Computed values

compound & symmetry & system & theory & remark & result \\
\hline
RuSi & Pm-3m & free-standing 1.86 nm thick (110) film, 9 atomic layers & RPBE on rescaled r²SCAN geometries & - & density of states at the Fermi level 0.281 states/(eV atom) \\
VSi2 & P6222 & free-standing 0.74 nm thick (10-11) film, 16 atomic layers, both faces Si-terminated and cut 0.60 Å above the next Si layer & PBEsol on rescaled r²SCAN geometries & functionals differ widely on its moments & density of states at the Fermi level 0.806 states/(eV atom) \\
Mo & Im-3m & random distribution of Br on the Mo sublattice, c = 6.0/100 per lattice site & r²SCAN on PBEsol geometries & - & density of states at the Fermi level 0.60 states/(eV atom) \\
Au & Fm-3m & self-supporting film (orientation (111), thickness 0.71 nm), slab of 3 atomic layers, ordered O adlayer (6.8 atoms/nm²) on the top surface & RPBE on rescaled r²SCAN geometries & partly reconstructed from the ideal cut & N(E_F) per atom of the conductor 0.338 states/(eV atom) \\
NiAl & Pm-3m & random distribution of P on the Al sublattice, 11.8 defects per 100 lattice sites, i.e. 24% of the Al sublattice & r²SCAN on PBEsol geometries & many defects may have changed form on relaxing; not fully relaxed & density of states at the Fermi level 0.31 states/(eV atom) \\
Pt2Si & I4/mmm & free-standing [001] nanowire (d = 0.77 nm), 18 atoms per unit cell, composition Pt12Si6 & DFT-r2SCAN & magnetic here, unlike the bulk, perhaps spuriously; another spin state competes & density of states at the Fermi level 0.698 states/(eV atom) \\
Pt & Fm-3m & self-supporting film (orientation (111), thickness 1.13 nm), slab of 5 atomic layers, ordered Cl adlayer (7.5 atoms/nm²) on the top surface & DFT-PBEsol & - & N(E_F) per atom of the conductor 2.21 states/(eV atom) \\
Ru & P63/mmc & randomly placed Ar atoms on Ru sites, 3.1 per 100 lattice sites & r²SCAN on PBEsol geometries & - & density of states at the Fermi level 0.80 states/(eV atom) \\
MoSi2 & I4/mmm & self-supporting film (orientation (110), thickness 2.27 nm), 10-layer slab & RPBE on rescaled r²SCAN geometries & - & density of states at the Fermi level 0.289 states/(eV atom) \\
Ta2N & P-3m1 & free-standing 2.45 nm thick (0001) film, 15 atomic layers, both faces Ta-terminated and cut 1.26 Å above the next N layer & PBEsol on rescaled r²SCAN geometries & - & density of states at the Fermi level 0.354 states/(eV atom) \\
TiSi2 & Fddd & self-supporting film (orientation (111), thickness 1.24 nm), a<b<c axis convention, 20 atomic layers, both sides ending in Si with the cut 0.28 Å above the next Si layer, ordered layer of adsorbed O (4.4 atoms/nm²) on the top surface & PBEsol on rescaled r²SCAN geometries & partly reconstructed from the ideal cut & N(E_F) per atom of the conductor 0.474 states/(eV atom) \\
PdSi & Pnma & free-standing [100] nanowire (d = 0.73 nm), 16 atoms per unit cell, composition Pd8Si8 & PBEsol + non-self-consistent spin-orbit coupling on rescaled r²SCAN geometries & partly reconstructed from the ideal cut & density of states at the Fermi level 0.541 states/(eV atom) \\